DFT results

The etch step (*C)2(*CH)CH + CH3(g) → (*C)2(*CH)C• + CH4(g) (CH3• taking H) on (2×1)-reconstructed diamond(100) surface, each dimer carbon bonded to a single H (periodic slab with a lateral area of 1.01 nm²) was studied in r2SCAN+rVV10, where its C-H distance at the transition state (a bond that the reaction forms) equals 1.39 Å, its C-H distance at the transition state (a bond that the reaction breaks) equals 1.32 Å and its lower bound on the transition state's imaginary frequency equals 1502 cm-1.